DFT results

gaseous Ag(PF3), name: (trifluorophosphine)silver by binary-encounter-Bethe (BEB) theory on Hartree-Fock orbitals with an ωB97M-V threshold (remark: not checked against measurements; Hartree-Fock's electronic state may differ from DFT's) => peak electron-impact total ionization cross section (TICS) 10.0 Å², electron energy at the peak of the ionisation cross section 96 eV
gaseous YH(OMe)2, name: hydridodimethoxoyttrium by binary-encounter-Bethe (BEB) theory on Hartree-Fock orbitals with an ωB97M-V threshold (remark: not checked against measurements; Hartree-Fock's electronic state may differ from DFT's) => peak electron-impact total ionization cross section (TICS) 13.4 Å², electron energy at the peak of the ionisation cross section 79 eV
gaseous SiF3(O2CH), name: trifluoro(formato)silane by binary-encounter-Bethe (BEB) theory on Hartree-Fock orbitals with an ωB97M-V threshold (remark: not checked against measurements) => peak electron-impact total ionization cross section (TICS) 8.74 Å², electron energy at the peak of the ionisation cross section 113 eV
gaseous 4-MeC6H4NH2, name: 4-methylaniline by binary-encounter-Bethe (BEB) theory on Hartree-Fock orbitals with an ωB97M-V threshold => peak electron-impact total ionization cross section (TICS) 17.8 Å²